Formula & Space group & System & Functional & Nearest-neighbour distance d$_{NN}$ of F (neighbour: Mg), charge +1 [Å] & Distance of the F atom from the lattice site, charge +1 [Å] & Nearest-neighbour distance d$_{NN}$ of F (neighbour: Mg), charge -1 [Å] & Distance of the F atom from the lattice site, charge -1 [Å] \\
\hline
Zn$_{3}$MgSe$_{4}$ & P$\bar{4}$3m, #215 & $\mathrm{F_{Se}}$, ordered phase of the alloy & DD-RSH-CAM & 1.86 & 0.72 & 1.83 & 1.29 \\